Calculations on the neutral N self-interstitial in ordered Sc₀.₅In₀.₅N (C2/c) (32-atom supercell, referenced to the pure elements) with MS1 (remark: doubtful: it includes the strain energy of another functional's geometry) yield a defect formation energy of 3.94 eV.